* MnCuAu intermetallic (#107): DFT (r2SCAN) sizes of spin moments (with spin-orbit coupling, Mn) 3.98 μB, net spin moment (with spin-orbit coupling) 4.08 μB per formula unit
* KTlFe2Br8 (P-1): r2SCAN+U+rVV10 sizes of spin moments (with spin-orbit coupling, Fe) 3.88 μB
* Cl6 Cu2 Sb1 (#5): r2SCAN+U+rVV10 sizes of spin moments (with spin-orbit coupling, Cu) 0.32 μB, net spin moment (with spin-orbit coupling) 0.99 μB per formula unit
* Tl2NiPu3O12 (thallium nickel plutonium oxide) (#12): DFT (r2SCAN) sizes of spin moments (with spin-orbit coupling, Ni) 1.52 μB, net spin moment (with spin-orbit coupling) 5.80 μB per formula unit
* Co1 I1 O2 Sb1 (#11): r2SCAN+U+rVV10 sizes of spin moments (with spin-orbit coupling, Co) 2.53 μB
* O12 Pu2 Rb5 (#2): DFT (r2SCAN) sizes of spin moments (with spin-orbit coupling, Pu) 0.90 μB, net spin moment (with spin-orbit coupling) 0.89 μB per formula unit
* HfV2Ru5B2 (hafnium vanadium ruthenium boride) (#127): DFT (r2SCAN) sizes of spin moments (with spin-orbit coupling, V) 0.76 μB
* Rb2KNpO4 (rubidium potassium neptunium oxide) (#12): DFT (r2SCAN) sizes of spin moments (with spin-orbit coupling, Np) 1.62 μB, net spin moment (with spin-orbit coupling) 1.90 μB per formula unit
* At1 Cr1 O6 Sr1 (#149): DFT (r2SCAN) sizes of spin moments (with spin-orbit coupling, Cr) 1.78 μB
* NpPtPH (P3m1): DFT (r2SCAN) sizes of spin moments (with spin-orbit coupling, Np) 3.16 μB, net spin moment (with spin-orbit coupling) 3.66 μB per formula unit
* Sc5Co2Bi intermetallic (#140): DFT (r2SCAN) sizes of spin moments (with spin-orbit coupling, Co) 0.89 μB
* Na3Pa2ZrSe6 (sodium protactinium zirconium selenide) (#12): DFT (r2SCAN) sizes of spin moments (with spin-orbit coupling, Pa) 1.19 μB, sizes of spin moments (with spin-orbit coupling, Zr) 0.71 μB
* Ta5Mn4Ni intermetallic (#123): DFT (r2SCAN) sizes of spin moments (with spin-orbit coupling, Ni) 0.55 μB
* Fe1 O6 Sc1 Te1 (#102): r2SCAN+U sizes of spin moments (with spin-orbit coupling, Fe) 4.05 μB
* CePt2In2 (P21/m): DFT (r2SCAN) sizes of spin moments (with spin-orbit coupling, Ce) 0.87 μB
* KBaAmO4 (potassium barium americium oxide) (#107): DFT (r2SCAN) sizes of spin moments (with spin-orbit coupling, Am) 3.63 μB